Simulation summary

non-crystalline HfO2 carrying 6.7 fluorine atoms per nm² of surface, C atom (bonded to 3 H and N; one of 6 alike) of intact adsorbed HfCp(NMe2)3, adsorbed at an areal density of 0.84/nm² by r²SCAN on r²SCAN+rVV10 geometries (remark: one small patch, and a learned potential made the glass; the surface is metastable, as it has a lower form) → C Bader charge (ground state) 0.40 e, C Bader charge (core-hole state, incl. hole charge) -0.76 e, Bader electron gain ΔN of the adsorbate in response to core ionization (overestimates the transferred charge) 0.11, CLS_max − CLS_min for C 1s over like atoms (initial state) 0.65 eV
W(110) surface with a 1/2 ML (2×1) oxygen overlayer in threefold sites, C atom (in CH3; bonded to 3 H, and to 3 W of the surface) of the adsorbed product of the step InMe3 → InMe2* + Me*, adsorbed at an areal density of 0.88/nm² by r²SCAN on r²SCAN+rVV10 geometries (remark: the product may have lower forms) → C Bader charge (ground state) -0.53 e, C Bader charge (core-hole state, incl. hole charge) -1.26 e, Bader electron gain ΔN of the adsorbate in response to core ionization (overestimates the transferred charge) 0.59
bare anatase TiO2(101), C atom (bonded to O and 2 C) of intact adsorbed hexafluoroacetylacetone (enol), coverage 0.86 per nm² by r²SCAN on r²SCAN+rVV10 geometries (remark: at best metastable, as a reacted form is lower) → C Bader charge (ground state) 0.51 e, C Bader charge (core-hole state, incl. hole charge) -0.51 e, Bader electron gain ΔN of the adsorbate in response to core ionization (overestimates the transferred charge) 0.25